Calculated properties

| crystal | symmetry | system | experiment | method | remark | result |
|---|---|---|---|---|---|---|
| LaNi2NO5 | C2/m | - | - | r²SCAN+U | the magnetic order is undecided | net magnetization 0.00 μB/atom |
| zinc-blende AgI | - | - | band gap 2.8 eV (zincblende) | DD-RSH-CAM with spin-orbit coupling | - | computed band-gap energy 3.28 eV |
| ZrCo2Ag | P4/nmm | - | - | r2SCAN | the magnetic order is undecided | net magnetization 0.00 μB/atom |
| Na2LiTi3H3F18 | P1 | - | - | r2SCAN | - | formation energy -3.09 eV/atom |
| TiGeO2 | P2/m | - | - | r²SCAN+U | - | ρ_calc 4.06 g/cm^3; signed distance to the hull of all other phases (positive above) 170 meV atom⁻¹; electronic DOS g(EF) 0.05 per eV per atom |
| SbO(AsO4) | C2/c | - | - | r²SCAN+rVV10 | - | net magnetization 0.00 μB/atom |
| CoAlCrBSe6 | C2/m | - | - | r²SCAN+rVV10 | - | ρ_calc 5.44 g/cm^3; atomisation energy per atom 4.01 eV/atom; electronic DOS g(EF) 0.343 per eV per atom |
| YCoMnF7 | Cc | - | - | r²SCAN+U | - | formation energy -3.36 eV/atom |
| TeO3 | Im-3 | - | - | r2SCAN | - | bulk elastic modulus 132 GPa |
| NiAl3SiN5 | Pbam | spin-restricted | - | r2SCAN | - | average volume per atom 10.4 Å^3/atom |
| Ni2MnGeO6 | R-3 | - | - | r²SCAN+U | - | ρ_calc 5.93 g/cm^3; signed distance to the hull of all other phases (positive above) 13 meV atom⁻¹ |
| BaMgCo4P4 | P4/mmm | - | - | r²SCAN+rVV10 | - | shear modulus of elasticity 64 GPa; E-modulus 161 GPa |